Simulation summary

Fe₇Rh₂Al (space group P4/mmm) by PBEsol → atomic volume 11.8 Å³/atom
Ba₇Bi₄Al₄O₇ (space group P-31c) by r2SCAN → ΔHf -2.29 eV per atom
TaNi₂Te₃ (space group P2₁/m) by r²SCAN+rVV10 → density 8.28 g/cc, ΔE vs. competing phases 2 meV/atom, atomisation energy per atom 4.66 eV per atom, electronic density of states at the Fermi level N(EF) 0.38 per eV per atom
Na₁₅Mg₄Al₇Sn₄O₃₀ (space group P1) by r2SCAN → bulk modulus B 72 GPa
Mg11Hg4SnTe16 (space group I-42m) by HSEsol → ΔHf -0.74 eV per atom
ordered CaGe₀.₅Si₀.₅N₂ (110) surface (space group I-4) by r²SCAN+rVV10 → ionisation energy I at the semilocal level 4.81 eV, EA (semi-local DFT) 0.50 eV
LiY₇Ni₇TiF₄₀ (space group P1) by r²SCAN+U → G 35 GPa, modulus of elasticity in tension 94 GPa
MgTe2O5 (space group Pbcn) by HSE06 → calculated Eg (direct) 3.37 eV, calculated SOC-corrected band gap 3.32 eV
ordered Hf₀.₅Ti₀.₅O₂ (space group I4₁md), point defect Hᵢ by derived from HSE06, and from the study of a defect (r²SCAN, against HSE06's band edges, with one trapped carrier's self-interaction removed), and from the study of a defect (r²SCAN, against HSE06's band edges) → energy of formation of singly positively charged hydrogen with the Fermi energy at the hydrogen donor level 1.41 eV
CoGa₃(BO₃)₄ (space group R32) by r2SCAN → G 126 GPa, modulus of elasticity in tension 318 GPa
Ag₇Ga₈MoTe₄S₁₂ (space group P1) by r²SCANh → ΔHf -0.51 eV per atom
Ti₃GaN (130) surface (space group Cmcm) by r2SCAN → WF 3.96 eV
RaBaGaTaO₆ (space group F-43m) by r2SCAN → bulk modulus B 168 GPa
CoNbO₄ (space group P2/c) by r2SCAN → ΔHf -2.18 eV per atom
Mo₄AgB₄Sb (space group C222₁) by r2SCAN → atomic volume 13.2 Å³/atom
Mn₃Fe₂ (01-15) surface (space group R-3m) by RPBE (remark: relaxed again to an a axis 7% shorter than its try's) → RPBE-calculated hydrogen adsorption energy ΔE_H* -0.54 eV, RPBE-calculated chlorine adsorption energy ΔE_Cl* -1.33 eV, ΔE_H* − ΔE_Cl* (RPBE) 0.80 eV
Hf₃TaGaC₃ (space group R3m) by r2SCAN → density 12.30 g/cc, ΔE vs. competing phases 37 meV/atom, atomisation energy per atom 7.47 eV per atom, electronic density of states at the Fermi level N(EF) 0.24 per eV per atom
Pb₂HfO₆ (space group Pbcn) by r2SCAN → ε_elec from r2SCAN 5.77
Na2AgTiCl6 (space group P-31c), neutral Ag vacancy by r2SCAN → change in total supercell magnetisation on introducing a vacancy -1 Bohr magnetons
K₃Al₁₁O₁₈ (space group C2) by r²SCAN+rVV10 → atomic volume 11.5 Å³/atom
Ac₃O₄ (space group P-31m) by r2SCAN → G 31 GPa, modulus of elasticity in tension 84 GPa
calcite-type cadmium carbonate by r2SCAN → density 4.98 g/cc, ΔE vs. competing phases -186 meV/atom, atomisation energy per atom 4.95 eV per atom; vs lab value: density 5.0265 g/cm³ (calcite type (otavite), 299 K, X-ray diffraction)
ordered Hf₀.₅Ti₀.₅Al (space group I4/mmm) by r2SCAN → density 6.70 g/cc, ΔE vs. competing phases 59 meV/atom, atomisation energy per atom 4.97 eV per atom, electronic density of states at the Fermi level N(EF) 0.68 per eV per atom
Ta₂Nb₃C₄ (space group C2/m) by r2SCAN → density 10.37 g/cc, ΔE vs. competing phases 33 meV/atom, atomisation energy per atom 7.97 eV per atom, electronic density of states at the Fermi level N(EF) 0.28 per eV per atom